DFT results

Compound; Symmetry; System; Theory; Remark; Result
Sr3BeN2O; P4/mmm; -; DFT (PBEsol); -; wavenumber of the lowest-lying optical phonon at the Brillouin zone centre (negative if imaginary) 80.41 1/cm
V6B3C; Amm2; -; DFT (PBEsol); -; wavenumber of the lowest-lying optical phonon at the Brillouin zone centre (negative if imaginary) 240.3 1/cm
Al2NiCo; P4/mmm, #123; -; DFT (PBEsol); -; wavenumber of the lowest-lying optical phonon at the Brillouin zone centre (negative if imaginary) 186.5 1/cm
WC-type MoN; P-6m2; -; DFT-LDA; -; wavenumber of the lowest-lying optical phonon at the Brillouin zone centre (negative if imaginary) 525.7 1/cm
AuPdBa2P2; P-6m2, #187; at 4 GPa; hybrid DFT (HSE06); -; wavenumber of the lowest-lying optical phonon at the Brillouin zone centre (negative if imaginary) 67.54 1/cm
Fe2As2O7; C2/m, #12; -; DFT (r2SCAN); doubtful: it relaxed to a cell whose proportions differ from the given one's by over 8%; wavenumber of the lowest-lying optical phonon at the Brillouin zone centre (negative if imaginary) -57.51 1/cm
CaHOF; R3m; +1.6% biaxial strain in the (0001) plane; vdW-DF3-opt2; -; wavenumber of the lowest-lying optical phonon at the Brillouin zone centre (negative if imaginary) 227.9 1/cm
CuCsS; Cmcm, #63; +2.4% strain along [010], no Poisson relaxation; DFT (r2SCAN); -; "wavenumber of the lowest-lying optical phonon at the Brillouin zone centre (negative if imaginary) 34.80 1/cm; mean electronic dielectric constant ε∞ 3.835; static refractive index n(0) averaged over directions 1.958"
PtPdW; Cmcm, #63; -; DFT (r2SCAN); -; wavenumber of the lowest-lying optical phonon at the Brillouin zone centre (negative if imaginary) 81.76 1/cm
In3AuBa2; Cm, #8; at 2 GPa; DFT (PBEsol); -; wavenumber of the lowest-lying optical phonon at the Brillouin zone centre (negative if imaginary) 49.28 1/cm
A15 Mo3Sn; Pm-3n; -0.8% biaxial strain in the (110) plane; DFT (PBEsol); -; wavenumber of the lowest-lying optical phonon at the Brillouin zone centre (negative if imaginary) 105.4 1/cm
SrYLiSe3; Cmcm; -; DFT (r2SCAN); -; wavenumber of the lowest-lying optical phonon at the Brillouin zone centre (negative if imaginary) 44.36 1/cm
GaIn2As2Sb; Cm, #8; -; PET-OMAD-S (machine-learned potential); -; "wavenumber of the lowest-lying optical phonon at the Brillouin zone centre (negative if imaginary) 46.16 1/cm; average κL at 300 K 8.850 W/m·K; orientation-averaged phonon thermal conductivity at 300 K for isotopically pure material 8.884 W/m·K"
cinnabar-type HgSe; P3221; +3% biaxial strain in the (11-20) plane; HSE06+D3(BJ); -; wavenumber of the lowest-lying optical phonon at the Brillouin zone centre (negative if imaginary) 24.04 1/cm
TeAsBr; P3m1, #156; -; BEEF-vdW; -; wavenumber of the lowest-lying optical phonon at the Brillouin zone centre (negative if imaginary) 64.94 1/cm
Ba2Cu3S5; Cmmm; -; DFT (PBEsol); -; wavenumber of the lowest-lying optical phonon at the Brillouin zone centre (negative if imaginary) 33.53 1/cm
NiPtTi2Ge2; R3m, #160; -1% uniaxial strain parallel to [0001]; DFT (PBEsol); -; wavenumber of the lowest-lying optical phonon at the Brillouin zone centre (negative if imaginary) 108.6 1/cm
purple plague (AuAl2); Fm-3m; +2.4% biaxial strain in the (001) plane, other dimensions held; DFT (PBEsol); -; wavenumber of the lowest-lying optical phonon at the Brillouin zone centre (negative if imaginary) 204.0 1/cm
Ti2LaKO6; C2/m, #12; +2% uniaxial strain parallel to [010]; r2SCAN+D3(BJ)-ATM; -; "wavenumber of the lowest-lying optical phonon at the Brillouin zone centre (negative if imaginary) 22.12 1/cm; mean electronic dielectric constant ε∞ 3.485; static refractive index n(0) averaged over directions 1.867"
Ti8CN; Fm-3m; -; DFT (r2SCAN); -; wavenumber of the lowest-lying optical phonon at the Brillouin zone centre (negative if imaginary) 109.4 1/cm
Zn3Mg2STe4; R3m, #160; -; DFT (r2SCAN); -; "wavenumber of the lowest-lying optical phonon at the Brillouin zone centre (negative if imaginary) 30.53 1/cm; mean electronic dielectric constant ε∞ 6.359; static refractive index n(0) averaged over directions 2.522"
Zn7S4Se3; R3m; -; DFT (r2SCAN); -; "wavenumber of the lowest-lying optical phonon at the Brillouin zone centre (negative if imaginary) 32.41 1/cm; average κL at 300 K 13.82 W/m·K; κ_lat ⊥ c at 300 K 15.06 W/m·K; lattice thermal conductivity in the c direction at 300 K 11.35 W/m·K; orientation-averaged phonon thermal conductivity at 300 K for isotopically pure material 14.39 W/m·K"
InRh2Fe; P4/mmm, #123; at 9 GPa; SevenNet-l3i5 (machine-learned potential); doubtful: it relaxed to a cell whose proportions differ from the given one's by over 8%; wavenumber of the lowest-lying optical phonon at the Brillouin zone centre (negative if imaginary) 81.95 1/cm
Al3InP2Sb2; P3m1, #156; -; DFT (r2SCAN); -; wavenumber of the lowest-lying optical phonon at the Brillouin zone centre (negative if imaginary) 45.03 1/cm
FeScO3; Amm2, #38; fixed TiFeO3 cell; DFT (PBEsol); -; wavenumber of the lowest-lying optical phonon at the Brillouin zone centre (negative if imaginary) 142.7 1/cm
tellurium disulfide; R-3m, #166; biaxially strained by -1% in the (0001) plane; vdW-DF3-opt2; -; wavenumber of the lowest-lying optical phonon at the Brillouin zone centre (negative if imaginary) 116.0 1/cm
In2B2P3Sb; R3m, #160; -; DFT (PBEsol); -; wavenumber of the lowest-lying optical phonon at the Brillouin zone centre (negative if imaginary) 40.87 1/cm
CdHgZn2Te4; I-4; -; PET-OMAD-S (machine-learned potential); -; wavenumber of the lowest-lying optical phonon at the Brillouin zone centre (negative if imaginary) 32.50 1/cm
TaTe4; P4/mcc; -; DFT (r2SCAN); -; wavenumber of the lowest-lying optical phonon at the Brillouin zone centre (negative if imaginary) 47.42 1/cm
Ru2LaGeP; I4mm, #107; biaxially strained by +1% in the (001) plane; DFT (PBEsol); -; wavenumber of the lowest-lying optical phonon at the Brillouin zone centre (negative if imaginary) 112.9 1/cm
GaInCu2Se4; I-4, #82; +2% strain along [110], no Poisson relaxation; DFT (PBEsol); -; wavenumber of the lowest-lying optical phonon at the Brillouin zone centre (negative if imaginary) 60.11 1/cm
Ni2PbO4; Fd-3m; -; hybrid DFT (HSE06); -; wavenumber of the lowest-lying optical phonon at the Brillouin zone centre (negative if imaginary) 107.7 1/cm